Relaxed structures from a DFT study of these cases:
- C on O's site with added H near the interface of amorphous SiO2 on amorphous InGaZnO4 (model 2)
- C on O's site near the interface of amorphous SiO2 on amorphous InGaZnO4 (model 2)

They can include metastable forms and reference structures, such as a clean host or a free molecule. Learned potentials proposed many of the starting structures, and made any amorphous part.

A periodic cell (CGa20HIn20O149Si35Zn20, charge +5), relaxed in HSE06:
246
Lattice="11 0 0 0 11 0 0 0 26.7144" pbc="T T T"
In 8.309 5.768 0.042
O 3.451 9.05 0.02
Zn 8.98 1.14 0.178
O 6.94 1.452 0.172
Zn 10.742 3.515 0.516
O 7.162 3.946 0.557
O 6.586 6.881 0.707
Zn 5.806 0.115 0.831
O 6.711 9.439 0.866
O 9.69 10.515 0.926
Zn 2.676 7.562 1.074
Ga 2.504 10.454 1.056
O 9.695 7.805 1.172
Zn 2.409 2.463 1.699
O 9.596 2.42 1.844
O 3.82 6.255 1.774
O 1.487 9.049 1.812
O 4.198 10.94 1.769
O 1.056 4.019 1.956
O 9.02 5.341 2.017
O 1.611 0.77 2.14
In 8.435 9.173 2.148
Zn 10.668 6.613 2.245
Zn 10.564 0.595 2.372
In 7.87 3.449 2.521
In 5.619 6.66 2.579
O 3.492 3.244 3.046
In 2.747 5.151 3.155
O 1.296 6.733 3.287
O 6.64 2.011 3.359
O 7.324 7.668 3.37
Ga 4.565 10.216 3.448
In 10.939 3.345 3.542
O 8.969 10.694 3.479
O 6.711 5.077 3.628
Ga 1.703 8.566 3.607
Ga 8.381 6.044 3.676
O 3.574 8.684 3.782
O 6.345 10.181 3.848
Zn 4.85 2.343 4.032
Ga 7.462 0.619 4.239
Zn 1.923 0.724 4.222
O 0.157 1.487 4.267
O 9.178 4.064 4.307
O 9.822 6.968 4.26
O 3.861 0.572 4.486
O 4.394 6.182 4.517
O 0.999 9.883 4.7
O 1.534 4.489 4.997
Zn 6.923 8.669 5.13
Zn 10.084 10.951 5.149
Ga 5.777 5.142 5.335
In 0.316 6.235 5.399
O 8.589 1.259 5.581
Ga 3.741 7.629 5.554
O 4.648 3.606 5.671
O 1.834 7.672 5.774
Ga 2.806 3.53 6.042
O 5.016 8.95 6.059
O 8.39 9.534 6.15
In 8.993 3.179 6.242
O 6.688 6.771 6.158
O 2.411 1.738 6.324
O 6.101 0.996 6.381
O 7.141 4.285 6.434
In 4.307 0.034 6.495
Ga 1.198 9.405 6.562
O 9.745 5.374 6.771
O 0.006 10.892 6.94
Zn 7.793 0.359 7.208
Zn 6.117 2.758 7.242
Ga 7.93 5.879 7.206
O 10.784 2.916 7.314
O 3.987 6.656 7.284
Ga 0.874 1.444 7.351
O 2.748 9.938 7.407
Zn 5.607 7.74 7.564
Ga 9.253 8.903 7.598
O 2.688 4.011 7.835
O 0.054 8.41 7.758
O 8.011 2.279 8.123
Zn 0.024 4.628 8.066
O 8.573 7.342 8.305
Ga 2.953 5.733 8.419
O 4.488 0.693 8.689
Zn 3.322 2.376 8.8
O 8.453 10.162 8.795
O 1.159 5.995 8.883
O 5.342 3.22 9.028
O 7.09 5.545 9.009
O 1.612 1.444 9.068
O 5.503 8.791 9.127
In 3.687 9.829 9.266
Ga 0.702 7.836 9.416
Ga 8.69 2.811 9.707
Ga 8.662 6.284 9.84
O 9.501 4.542 9.861
Ga 5.683 4.811 9.863
O 2.553 8.093 9.936
Zn 9.847 10.797 10.007
O 3.901 5.522 10.101
In 7.121 9.253 10.248
In 5.493 1.525 10.344
O 10.023 1.685 10.263
Ga 0.78 2.095 10.538
O 0.157 9.405 10.49
O 10.455 6.949 10.627
Zn 0.209 5.211 10.76
O 3.705 2.48 11.019
O 7.468 2.319 11.117
O 1.341 3.792 11.093
O 7.945 7.432 11.138
O 3.51 10.676 11.234
Ga 3.518 7.299 11.351
O 6.151 10.817 11.393
Ga 3.148 4.26 11.47
O 8.726 10.041 11.564
O 5.989 4.924 11.699
In 1.606 10.069 11.77
O 5.218 7.947 11.909
O 1.069 1.094 12.034
In 9.767 8.342 12.141
O 2.729 5.938 12.395
In 7.741 0.586 12.555
Zn 7.035 3.608 12.601
In 6.689 6.658 12.647
O 2.783 8.492 12.683
In 4.579 9.773 12.798
In 2.782 1.762 12.924
O 3.612 3.64 13.234
O 8.203 5.14 13.402
O 10.614 6.532 13.389
O 0.4 9.229 13.484
O 6.515 2.072 13.63
Zn 1.459 7.301 13.564
O 8.246 7.814 13.796
O 2.49 10.886 13.929
Si 9.482 5.727 14.148
O 5.732 10.693 14.232
O 8.749 0.25 14.276
In 3.656 5.344 14.274
O 5.515 6.349 14.468
Si 1.243 10.113 14.625
Si 5.832 1.19 14.813
O 1.879 2.57 14.929
O 10.183 4.349 14.88
O 4.322 1.708 15.181
H 1.154 2 15.23
O 2.366 6.657 15.235
O 0.166 0.094 15.334
Si 8.353 8.009 15.383
Si 9.582 10.74 15.509
O 9.08 6.444 15.745
O 4.346 8.296 15.803
O 1.802 9.123 15.763
O 9.371 9.134 15.82
O 9.09 2.82 15.928
Si 5.523 7.197 15.879
Si 3.183 2.53 15.958
C 9.574 3.969 15.954
O 6.946 7.922 16.133
O 6.72 1.448 16.152
O 3.773 4.068 16.188
Si 2.792 7.938 16.185
O 9.074 0.454 16.884
Si 8.11 1.704 16.878
O 5.188 6.105 17.009
Si 9.237 5.457 17.19
O 2.629 1.942 17.298
Si 4.546 4.723 17.529
O 2.71 7.627 17.73
O 7.867 5.065 17.87
O 5.7 3.711 17.992
O 10.287 6.129 18.141
O 7.967 2.462 18.254
O 0.493 0.772 18.359
Si 1.767 1.749 18.66
Si 7.163 3.798 18.674
O 3.486 4.917 18.68
O 1.223 3.174 19.178
Si 2.503 7.934 19.311
O 9.789 9.71 19.271
Si 10.701 0.031 19.589
O 0.978 7.509 19.603
O 2.918 9.444 19.616
O 2.821 1.076 19.663
Si 10.725 6.529 19.73
O 7.26 3.939 20.236
Si 3.624 5.419 20.243
O 3.434 7.005 20.218
O 9.737 1.1 20.335
O 0.005 5.108 20.436
O 9.569 7.388 20.442
Si 2.483 10.727 20.502
Si 1.101 3.911 20.631
Si 9.17 8.959 20.618
O 0.886 10.634 20.623
O 5.092 5.167 20.76
O 7.578 9.018 20.924
O 2.495 4.617 21.042
Si 6.332 4.455 21.478
O 0.805 2.765 21.715
Si 9.239 0.558 21.794
O 9.713 9.957 21.818
O 7.624 0.501 21.857
O 3.138 10.871 21.931
O 5.489 9.864 22.196
Si 7.082 9.981 22.169
O 5.778 3.187 22.283
O 7.15 5.521 22.309
O 9.895 1.468 22.943
Si 4.321 10.643 22.982
Si 0.322 2.206 23.157
O 8.716 7.403 23.335
O 9.489 4.988 23.367
Si 8.145 5.896 23.522
O 4.937 1.017 23.557
Si 5.268 2.581 23.672
O 7.669 9.697 23.658
O 1.262 1.181 24.009
O 3.886 3.292 24.185
O 0.343 3.452 24.161
O 0.845 5.963 24.244
O 3.715 9.799 24.202
Si 8.735 8.674 24.333
Si 10.662 4.87 24.444
O 6.417 2.863 24.784
O 3.148 7.257 24.773
O 10.167 9.216 24.76
O 7.452 5.651 24.924
Si 1.968 6.305 25.349
Si 3.913 8.607 25.25
O 5.498 8.322 25.381
Si 1.126 1.224 25.631
Si 3.389 3.47 25.703
O 8.063 8.178 25.756
O 2.656 4.894 25.897
O 10.139 4.887 26.001
O 10.725 1.817 26.183
O 2.322 2.29 26.24
O 1.423 10.76 26.261
Si 6.298 2.903 26.394
Si 6.632 8.215 26.494
O 1.236 7.102 26.564
In 10.915 9.019 26.64
O 4.68 3.14 26.682

A periodic cell (CGa20HIn20O149Si35Zn20, charge +4, net moment 1 μB), relaxed in HSE06:
246
Lattice="11 0 0 0 11 0 0 0 26.7144" pbc="T T T"
In 8.297 5.762 0.037
O 3.448 9.058 0.027
Zn 8.983 1.151 0.196
O 6.939 1.45 0.183
Zn 10.739 3.522 0.528
O 7.161 3.942 0.558
O 6.577 6.877 0.711
Zn 5.809 0.11 0.842
O 6.723 9.439 0.868
O 9.696 10.526 0.937
Zn 2.674 7.571 1.093
Ga 2.504 10.462 1.07
O 9.7 7.823 1.193
Zn 2.409 2.472 1.71
O 9.592 2.429 1.847
O 3.825 6.259 1.776
O 1.49 9.059 1.827
O 4.202 10.944 1.778
O 1.055 4.023 1.965
O 9.015 5.348 2.015
O 1.62 0.779 2.154
In 8.438 9.185 2.164
Zn 10.669 6.619 2.255
Zn 10.571 0.608 2.388
In 7.87 3.454 2.528
In 5.62 6.664 2.591
O 3.499 3.257 3.046
In 2.75 5.162 3.166
O 1.304 6.739 3.274
O 6.641 2.02 3.375
O 7.33 7.669 3.377
Ga 4.571 10.223 3.458
O 8.969 10.712 3.485
In 10.948 3.364 3.563
O 6.715 5.079 3.633
Ga 1.711 8.566 3.628
Ga 8.387 6.044 3.684
O 3.586 8.688 3.778
O 6.356 10.187 3.842
Zn 4.848 2.352 4.045
Ga 7.46 0.628 4.263
Zn 1.93 0.748 4.256
O 0.151 1.495 4.261
O 9.178 4.077 4.312
O 9.835 6.962 4.264
O 3.877 0.576 4.503
O 4.404 6.188 4.516
O 1.002 9.902 4.701
O 1.533 4.509 5.006
Zn 6.929 8.671 5.134
Zn 10.086 10.952 5.158
Ga 5.779 5.141 5.344
In 0.313 6.252 5.44
O 8.603 1.27 5.591
Ga 3.755 7.634 5.557
O 4.645 3.612 5.67
O 1.849 7.688 5.734
Ga 2.805 3.548 6.061
O 5.034 8.954 6.054
O 8.417 9.528 6.117
O 6.69 6.768 6.166
O 2.393 1.754 6.289
In 9 3.195 6.253
O 6.126 0.997 6.382
O 7.136 4.284 6.439
In 4.33 0.033 6.515
Ga 1.204 9.421 6.56
O 9.732 5.39 6.791
O 0.017 10.906 6.952
Zn 7.821 0.377 7.225
Ga 7.918 5.877 7.233
Zn 6.139 2.754 7.27
O 10.807 2.949 7.292
O 3.988 6.659 7.276
Ga 0.881 1.466 7.355
O 2.762 9.928 7.401
Zn 5.608 7.739 7.57
Ga 9.263 8.894 7.574
O 0.055 8.362 7.683
O 2.726 4.026 7.849
O 8.045 2.31 8.126
Zn 10.993 4.639 8.118
O 8.55 7.366 8.325
Ga 2.962 5.757 8.447
O 4.493 0.684 8.688
Zn 3.349 2.394 8.831
O 8.483 10.178 8.756
O 1.156 6.01 8.88
O 7.118 5.518 9.024
O 1.626 1.49 9.056
O 5.375 3.193 9.055
O 5.54 8.806 9.115
In 3.697 9.808 9.274
Ga 0.738 7.878 9.386
Ga 8.706 2.828 9.727
O 9.543 4.571 9.866
Ga 5.716 4.782 9.901
Ga 8.681 6.297 9.856
O 2.629 8.011 9.862
Zn 9.922 10.793 9.943
O 3.929 5.491 10.109
O 10.043 1.693 10.242
In 7.18 9.238 10.221
O 0.354 9.534 10.268
In 5.486 1.494 10.381
Ga 0.794 2.122 10.537
O 10.484 7.045 10.642
Zn 0.242 5.296 10.803
O 3.695 2.462 11.012
O 7.495 2.321 11.123
O 1.339 3.827 11.068
O 7.936 7.408 11.151
O 3.542 10.656 11.23
Ga 3.519 7.271 11.348
O 6.205 10.782 11.371
Ga 3.15 4.246 11.467
O 8.82 10.014 11.5
O 6.028 4.89 11.723
In 1.603 10.094 11.772
O 5.21 7.895 11.921
O 1.09 1.125 12.028
In 9.688 8.289 12.264
O 2.704 5.921 12.386
In 7.797 0.575 12.501
O 2.751 8.475 12.64
Zn 7.079 3.587 12.678
In 6.7 6.628 12.691
In 4.579 9.72 12.791
In 2.789 1.76 12.971
O 3.641 3.64 13.212
O 8.231 5.115 13.415
O 10.566 6.511 13.385
O 0.375 9.209 13.447
Zn 1.427 7.274 13.541
O 6.461 1.992 13.564
O 8.132 7.912 13.793
O 2.443 10.862 13.903
O 8.733 0.165 14.217
Si 9.551 5.572 14.205
O 5.654 10.639 14.247
In 3.639 5.326 14.28
O 5.499 6.319 14.489
Si 1.2 10.095 14.613
Si 5.793 1.145 14.786
O 1.89 2.642 14.907
O 10.34 4.33 14.927
O 4.266 1.698 15.116
H 1.054 2.288 15.235
O 2.348 6.645 15.213
O 0.125 0.06 15.319
Si 8.343 7.968 15.386
Si 9.537 10.724 15.499
O 9.078 6.426 15.707
O 1.78 9.1 15.735
O 8.793 2.947 15.801
O 4.331 8.275 15.796
O 9.342 9.117 15.828
Si 5.516 7.18 15.895
Si 3.172 2.534 15.951
O 6.648 1.4 16.127
C 9.682 3.92 16.074
O 3.79 4.055 16.191
Si 2.774 7.923 16.165
O 6.94 7.883 16.158
O 9.03 0.507 16.815
Si 8.079 1.788 16.759
O 5.159 6.109 17.036
Si 9.272 5.373 17.171
O 2.607 1.937 17.282
Si 4.554 4.709 17.539
O 2.679 7.617 17.712
O 7.898 5.059 17.916
O 5.707 3.708 17.996
O 10.27 6.158 18.123
O 7.939 2.421 18.217
O 0.475 0.775 18.356
Si 1.752 1.748 18.648
Si 7.189 3.772 18.655
O 3.483 4.884 18.687
O 1.225 3.169 19.187
Si 2.486 7.92 19.294
O 9.769 9.722 19.275
Si 10.684 0.041 19.584
O 2.809 1.065 19.645
O 0.969 7.502 19.611
O 2.903 9.432 19.602
Si 10.701 6.528 19.694
O 7.242 3.891 20.23
Si 3.619 5.411 20.238
O 3.437 6.999 20.191
O 9.734 1.106 20.354
O 10.986 5.109 20.421
O 9.565 7.393 20.444
Si 2.47 10.717 20.482
Si 1.086 3.922 20.625
Si 9.165 8.958 20.618
O 0.874 10.634 20.614
O 5.08 5.162 20.78
O 7.574 9.019 20.94
O 2.477 4.633 21.045
Si 6.33 4.431 21.46
O 0.795 2.783 21.724
Si 9.242 0.555 21.807
O 9.708 9.952 21.828
O 7.627 0.5 21.891
O 3.133 10.854 21.913
O 5.491 9.866 22.215
Si 7.085 9.978 22.185
O 5.769 3.175 22.288
O 7.16 5.49 22.298
O 9.901 1.462 22.959
Si 4.306 10.638 22.977
Si 0.325 2.212 23.161
O 8.71 7.385 23.34
O 9.494 4.977 23.373
Si 8.142 5.874 23.515
O 4.903 1.017 23.562
Si 5.256 2.577 23.673
O 7.667 9.68 23.676
O 1.268 1.187 24.016
O 3.883 3.302 24.195
O 0.351 3.451 24.177
O 3.701 9.793 24.199
O 0.846 5.966 24.258
Si 8.735 8.653 24.339
Si 10.665 4.869 24.452
O 6.408 2.844 24.789
O 3.151 7.255 24.789
O 10.166 9.194 24.773
O 7.445 5.627 24.917
Si 3.91 8.613 25.258
Si 1.968 6.308 25.364
O 5.497 8.335 25.39
Si 1.127 1.23 25.637
Si 3.388 3.473 25.712
O 8.063 8.149 25.763
O 2.654 4.897 25.913
O 10.136 4.89 26.008
O 10.727 1.823 26.192
O 2.323 2.294 26.248
O 1.423 10.767 26.27
Si 6.295 2.898 26.398
Si 6.633 8.212 26.501
O 1.237 7.107 26.578
O 4.679 3.142 26.69
In 10.917 9.027 26.655

A periodic cell (CGa20In20O149Si35Zn20, charge +4), relaxed in r2SCAN:
245
Lattice="11 0 0 0 11 0 0 0 26.7144" pbc="T T T"
O 3.428 9.073 0.02
In 8.343 5.86 0.091
Zn 8.985 1.156 0.221
O 6.958 1.497 0.207
Zn 10.726 3.529 0.533
O 7.163 4.002 0.574
O 6.549 6.926 0.705
Zn 5.816 0.19 0.898
O 6.682 9.49 0.878
O 9.683 10.519 0.961
Zn 2.668 7.575 1.089
Ga 2.492 10.468 1.068
O 9.643 7.781 1.167
Zn 2.386 2.456 1.706
O 3.807 6.245 1.742
O 1.465 9.054 1.815
O 4.185 10.971 1.776
O 9.595 2.426 1.858
O 1.055 4.023 1.952
O 9.041 5.342 2.05
O 1.591 0.769 2.159
In 8.395 9.197 2.183
Zn 10.648 6.631 2.272
Zn 10.543 0.599 2.423
In 7.855 3.445 2.532
In 5.601 6.671 2.584
O 3.484 3.236 3.037
In 2.73 5.151 3.145
O 1.278 6.733 3.277
O 6.619 1.994 3.366
O 7.328 7.657 3.38
Ga 4.563 10.204 3.439
O 8.936 10.724 3.512
In 10.939 3.365 3.564
O 6.699 5.066 3.619
Ga 1.692 8.557 3.619
Ga 8.383 6.028 3.717
O 3.576 8.665 3.752
O 6.35 10.162 3.821
Zn 4.834 2.335 4.021
Zn 1.921 0.742 4.253
O 0.146 1.49 4.283
O 9.164 4.089 4.327
O 9.812 6.991 4.302
Ga 7.399 0.63 4.35
O 3.863 0.562 4.481
O 4.386 6.166 4.503
O 0.988 9.893 4.694
O 1.521 4.485 4.993
Zn 6.936 8.662 5.13
Zn 10.066 10.926 5.153
Ga 5.766 5.119 5.33
In 0.301 6.234 5.459
Ga 3.752 7.621 5.549
O 8.63 1.272 5.612
O 4.637 3.575 5.665
O 1.847 7.672 5.741
Ga 2.789 3.515 6.043
O 5.034 8.94 6.038
O 6.699 6.771 6.128
O 8.404 9.535 6.13
O 6.166 0.965 6.274
O 2.386 1.716 6.289
In 9.004 3.197 6.272
O 7.123 4.276 6.419
In 4.334 0.017 6.489
Ga 1.191 9.396 6.554
O 9.738 5.359 6.806
O 10.981 10.869 6.946
Zn 7.841 0.383 7.249
Zn 6.124 2.725 7.212
Ga 7.931 5.888 7.201
Ga 0.858 1.423 7.345
O 10.812 2.925 7.318
O 4.014 6.634 7.254
O 2.751 9.908 7.377
Zn 5.639 7.724 7.551
Ga 9.269 8.917 7.593
O 0.063 8.366 7.723
O 2.693 3.999 7.832
O 8.018 2.288 8.131
Zn 0.006 4.609 8.144
O 8.57 7.369 8.309
Ga 2.954 5.741 8.406
O 4.513 0.661 8.617
Zn 3.316 2.354 8.781
O 8.473 10.187 8.784
O 1.158 5.994 8.857
O 1.606 1.387 9.044
O 5.37 3.186 8.981
O 7.121 5.54 8.951
O 5.536 8.785 9.09
In 3.687 9.784 9.244
Ga 0.724 7.84 9.412
Ga 8.666 2.812 9.747
Ga 5.714 4.789 9.789
Ga 8.667 6.285 9.844
O 9.517 4.545 9.871
O 2.593 8.015 9.888
Zn 9.881 10.809 10.002
O 3.939 5.51 10.057
O 10.035 1.701 10.253
In 7.138 9.241 10.255
In 5.442 1.483 10.352
O 0.216 9.436 10.438
Ga 0.809 2.106 10.512
O 10.476 6.965 10.629
Zn 0.227 5.242 10.835
O 3.604 2.438 10.85
O 7.428 2.291 11.122
O 1.349 3.806 11.082
O 7.955 7.426 11.141
O 3.535 10.635 11.175
Ga 3.206 4.235 11.363
Ga 3.518 7.272 11.371
O 6.151 10.788 11.416
O 8.76 10.057 11.542
O 6.109 4.956 11.582
In 1.618 10.127 11.79
O 5.222 7.934 11.903
O 1.078 1.149 12.038
In 9.769 8.341 12.172
O 2.683 5.883 12.362
In 7.748 0.578 12.577
Zn 6.824 3.57 12.616
In 6.687 6.639 12.679
O 2.769 8.478 12.668
In 4.569 9.773 12.804
O 4.018 3.629 12.982
In 2.675 1.929 13.074
O 8.183 5.116 13.412
O 10.621 6.469 13.371
Zn 1.465 7.268 13.542
O 0.385 9.212 13.468
O 6.537 2.043 13.681
O 8.246 7.848 13.775
O 2.434 10.909 13.915
Si 9.5 5.64 14.133
O 8.707 0.138 14.306
In 3.527 5.131 14.271
O 5.698 10.679 14.27
O 5.467 6.237 14.464
Si 1.215 10.103 14.637
O 2.116 3.127 14.746
Si 5.783 1.181 14.849
O 10.184 4.264 14.861
O 4.27 1.706 15.182
O 2.341 6.587 15.215
O 0.127 0.019 15.389
Si 8.357 7.966 15.37
Si 9.554 10.674 15.553
O 9.096 6.393 15.724
O 1.81 9.072 15.724
Si 5.516 7.121 15.845
O 4.338 8.227 15.766
Si 3.141 2.657 15.888
O 9.06 2.768 15.942
O 9.373 9.063 15.88
C 9.588 3.905 15.957
Si 2.786 7.875 16.149
O 6.934 7.872 16.08
O 6.669 1.447 16.2
O 3.945 4.076 16.241
O 9.009 0.395 16.914
Si 8.079 1.672 16.907
O 5.273 6.125 17.088
O 2.458 2.017 17.154
Si 9.285 5.423 17.178
Si 4.633 4.735 17.584
O 2.705 7.596 17.711
O 7.938 5.03 17.911
O 5.751 3.717 18.117
O 10.324 6.133 18.128
O 0.422 0.797 18.328
O 7.99 2.421 18.301
Si 1.709 1.779 18.562
Si 7.233 3.781 18.739
O 3.508 4.911 18.688
O 1.195 3.189 19.167
Si 2.513 7.93 19.288
O 9.774 9.719 19.288
O 2.801 1.081 19.522
Si 10.684 0.051 19.579
O 0.984 7.531 19.611
O 2.932 9.446 19.59
Si 10.736 6.537 19.722
Si 3.64 5.417 20.243
O 3.439 7.007 20.215
O 7.336 3.947 20.306
O 9.732 1.113 20.357
O 9.572 7.387 20.446
Si 2.494 10.763 20.427
O 0.017 5.122 20.452
Si 1.107 3.914 20.624
Si 9.174 8.959 20.637
O 0.897 10.661 20.59
O 5.115 5.169 20.763
O 2.51 4.609 21.043
O 7.581 9.015 20.958
Si 6.348 4.463 21.504
O 0.812 2.765 21.714
Si 9.243 0.563 21.815
O 9.724 9.96 21.841
O 7.623 0.511 21.874
O 3.173 10.959 21.852
O 5.478 9.874 22.211
Si 7.073 9.991 22.188
O 5.774 3.19 22.299
O 7.123 5.543 22.366
O 9.899 1.476 22.965
Si 4.294 10.67 22.962
Si 0.332 2.215 23.16
O 9.48 4.991 23.383
O 8.726 7.42 23.365
O 4.922 1.024 23.584
Si 8.145 5.912 23.559
Si 5.263 2.591 23.692
O 7.662 9.717 23.679
O 1.273 1.189 24.018
O 3.88 3.308 24.207
O 0.359 3.466 24.165
O 3.645 9.806 24.155
O 0.837 5.984 24.253
Si 8.733 8.7 24.356
Si 10.662 4.878 24.456
O 6.417 2.883 24.801
O 3.143 7.267 24.793
O 10.167 9.248 24.784
O 7.468 5.677 24.974
Si 3.886 8.644 25.24
Si 1.958 6.318 25.367
O 5.482 8.396 25.365
Si 1.117 1.231 25.641
Si 3.382 3.482 25.729
O 8.044 8.22 25.777
O 2.635 4.903 25.919
O 10.145 4.899 26.017
O 10.712 1.83 26.188
O 2.318 2.292 26.259
O 1.408 10.766 26.27
Si 6.307 2.949 26.414
Si 6.601 8.268 26.499
O 1.219 7.114 26.584
O 4.681 3.164 26.705
In 10.912 9.024 26.674

A periodic cell (CGa20In20O149Si35Zn20, charge +3, net moment 1 μB), relaxed in r2SCAN:
245
Lattice="11 0 0 0 11 0 0 0 26.7144" pbc="T T T"
O 4.681 3.168 0
O 3.43 9.07 0.039
In 8.341 5.857 0.091
Zn 8.988 1.166 0.233
O 6.959 1.498 0.215
Zn 10.726 3.534 0.545
O 7.164 4 0.576
O 6.553 6.924 0.714
Zn 5.821 0.188 0.905
O 6.693 9.491 0.879
O 9.688 10.528 0.968
Zn 2.658 7.574 1.117
Ga 2.493 10.473 1.077
O 9.644 7.793 1.185
Zn 2.387 2.466 1.715
O 3.818 6.244 1.741
O 1.461 9.069 1.825
O 4.189 10.982 1.779
O 9.593 2.435 1.861
O 1.056 4.028 1.959
O 9.041 5.347 2.053
O 1.599 0.779 2.165
In 8.4 9.21 2.197
Zn 10.651 6.636 2.283
Zn 10.55 0.615 2.432
In 7.857 3.45 2.54
In 5.607 6.674 2.594
O 3.484 3.246 3.046
In 2.735 5.164 3.156
O 1.298 6.745 3.241
O 6.621 2.003 3.378
O 7.34 7.658 3.389
Ga 4.571 10.213 3.442
O 8.941 10.744 3.514
In 10.951 3.392 3.587
O 6.705 5.069 3.626
Ga 1.698 8.56 3.633
Ga 8.395 6.028 3.73
O 3.588 8.671 3.74
O 6.362 10.17 3.807
Zn 4.834 2.345 4.034
Zn 1.932 0.765 4.269
O 0.149 1.507 4.278
O 9.165 4.101 4.335
O 9.838 6.978 4.307
Ga 7.399 0.64 4.369
O 3.878 0.566 4.492
O 4.398 6.174 4.5
O 0.994 9.915 4.689
O 1.519 4.518 5.007
Zn 6.939 8.665 5.13
Zn 10.075 10.936 5.155
Ga 5.77 5.121 5.338
In 0.294 6.26 5.532
Ga 3.765 7.629 5.546
O 8.646 1.284 5.617
O 4.637 3.584 5.664
O 1.862 7.692 5.695
O 5.052 8.946 6.026
Ga 2.79 3.542 6.058
O 6.702 6.767 6.139
O 8.423 9.528 6.097
O 6.19 0.966 6.27
O 2.381 1.738 6.262
In 9.016 3.211 6.283
O 7.122 4.274 6.425
In 4.354 0.018 6.502
Ga 1.196 9.415 6.545
O 9.724 5.371 6.838
O 10.995 10.884 6.95
Zn 6.147 2.721 7.235
Ga 7.913 5.881 7.233
O 4.015 6.642 7.242
Zn 7.869 0.401 7.258
Ga 0.871 1.444 7.343
O 10.839 2.956 7.296
O 2.766 9.895 7.365
Zn 5.638 7.726 7.553
O 0.056 8.314 7.634
Ga 9.27 8.901 7.564
O 2.731 4.024 7.841
O 8.055 2.311 8.127
Zn 10.993 4.61 8.196
O 8.54 7.389 8.333
Ga 2.97 5.772 8.435
O 4.525 0.652 8.614
O 8.502 10.194 8.745
Zn 3.351 2.375 8.784
O 1.158 6.014 8.834
O 1.635 1.426 9.023
O 5.41 3.158 9.003
O 7.14 5.509 8.98
O 5.563 8.799 9.077
In 3.692 9.771 9.248
Ga 0.757 7.87 9.37
Ga 8.695 2.817 9.756
Ga 5.74 4.75 9.843
O 2.659 7.943 9.82
O 9.554 4.566 9.888
Ga 8.683 6.289 9.86
Zn 9.954 10.792 9.936
O 3.963 5.485 10.072
O 10.066 1.694 10.214
In 7.192 9.216 10.222
O 0.424 9.562 10.198
In 5.43 1.459 10.395
Ga 0.833 2.121 10.5
O 10.503 7.057 10.63
O 3.604 2.438 10.828
Zn 0.247 5.323 10.899
O 1.335 3.836 11.035
O 7.476 2.288 11.122
O 7.939 7.388 11.16
O 3.566 10.627 11.173
Ga 3.187 4.215 11.366
Ga 3.515 7.24 11.361
O 6.203 10.75 11.382
O 8.85 10.014 11.476
O 6.126 4.889 11.63
In 1.619 10.134 11.777
O 5.212 7.883 11.905
O 1.094 1.162 12.024
O 2.641 5.87 12.348
In 9.684 8.277 12.284
In 7.797 0.561 12.513
O 2.742 8.462 12.623
Zn 6.989 3.562 12.69
In 6.671 6.595 12.716
In 4.576 9.724 12.791
O 3.948 3.612 12.986
In 2.647 1.911 13.142
O 10.559 6.457 13.35
O 8.199 5.086 13.427
O 0.363 9.187 13.426
Zn 1.432 7.24 13.514
O 6.471 1.965 13.589
O 8.131 7.899 13.784
O 2.396 10.873 13.895
O 8.714 0.081 14.225
Si 9.541 5.526 14.194
In 3.482 5.1 14.29
O 5.645 10.621 14.274
O 5.428 6.208 14.481
Si 1.176 10.072 14.617
Si 5.757 1.139 14.812
O 2.099 3.122 14.794
O 10.335 4.295 14.915
O 4.23 1.681 15.128
O 2.308 6.572 15.197
Si 8.329 7.937 15.383
O 0.099 10.995 15.359
Si 9.515 10.682 15.526
O 9.082 6.399 15.703
O 1.77 9.042 15.703
O 8.766 2.938 15.818
O 4.305 8.207 15.762
Si 3.146 2.634 15.906
Si 5.49 7.105 15.857
O 9.321 9.073 15.87
C 9.701 3.89 16.082
O 6.905 7.847 16.102
Si 2.753 7.854 16.136
O 6.617 1.411 16.158
O 3.963 4.045 16.249
O 8.987 0.476 16.83
Si 8.062 1.779 16.78
O 5.231 6.125 17.107
O 2.5 1.978 17.182
Si 9.314 5.358 17.172
Si 4.636 4.715 17.594
O 2.663 7.583 17.7
O 7.966 5.046 17.972
O 5.761 3.721 18.132
O 10.313 6.171 18.114
O 0.425 0.789 18.332
O 7.97 2.398 18.257
Si 1.71 1.771 18.571
Si 7.262 3.764 18.725
O 3.501 4.877 18.694
O 1.203 3.18 19.175
Si 2.497 7.917 19.279
O 9.751 9.728 19.289
Si 10.671 0.053 19.575
O 2.787 1.072 19.554
O 0.976 7.526 19.636
O 2.919 9.434 19.583
Si 10.714 6.537 19.694
Si 3.636 5.407 20.237
O 3.447 6.998 20.189
O 7.328 3.899 20.307
O 9.733 1.116 20.371
O 10.998 5.122 20.436
Si 2.475 10.742 20.43
O 9.565 7.391 20.451
Si 1.095 3.924 20.617
Si 9.164 8.958 20.636
O 0.878 10.641 20.59
O 5.106 5.157 20.775
O 2.493 4.623 21.049
O 7.572 9.016 20.971
Si 6.349 4.438 21.488
O 0.802 2.781 21.722
Si 9.244 0.561 21.822
O 9.713 9.955 21.849
O 7.624 0.512 21.9
O 3.151 10.915 21.863
O 5.479 9.877 22.235
Si 7.074 9.991 22.202
O 5.765 3.178 22.303
O 7.127 5.514 22.362
O 9.903 1.471 22.977
Si 4.281 10.661 22.971
Si 0.332 2.22 23.163
O 9.484 4.983 23.39
O 8.717 7.405 23.369
O 4.888 1.026 23.591
Si 8.139 5.895 23.555
Si 5.251 2.589 23.694
O 7.662 9.707 23.695
O 1.277 1.195 24.023
O 3.877 3.32 24.217
O 0.362 3.465 24.178
O 3.644 9.803 24.176
O 0.839 5.985 24.266
Si 8.734 8.685 24.36
Si 10.664 4.877 24.463
O 6.408 2.869 24.806
O 3.145 7.265 24.809
O 10.169 9.226 24.793
O 7.465 5.659 24.974
Si 3.887 8.642 25.259
Si 1.956 6.32 25.382
O 5.484 8.393 25.378
Si 1.12 1.236 25.645
Si 3.382 3.486 25.739
O 8.048 8.2 25.783
O 2.632 4.905 25.936
O 10.146 4.901 26.024
O 10.716 1.833 26.197
O 2.321 2.295 26.266
O 1.413 10.771 26.274
Si 6.306 2.946 26.419
Si 6.607 8.265 26.508
O 1.218 7.118 26.596
In 10.913 9.03 26.688
